DFT results

According to HISS, the (11-20) surface of HfTa2NbC4 in R3m (7.9 Å film) (remark: doubtful: it includes the strain energy of another functional's geometry) has a γ<sub>surf</sub> of 3.79 J m-2. According to HSE06, a (001) slab of LiCrGe<sub>2</sub>O<sub>6</sub> in C2/c (t<sub>film</sub> = 10.2 Å) has an IP of 7.13 eV. At the r²SCAN level, the (001) surface of La4RhIn in C2/c (11.2 Å film) shows a calculated band-gap energy of 0.00 eV. According to HSE06, a (100) slab of Mo<sub>2</sub>RuNi in I4/mmm (t<sub>film</sub> = 5.7 Å) has a calculated band-gap energy of 0.00 eV.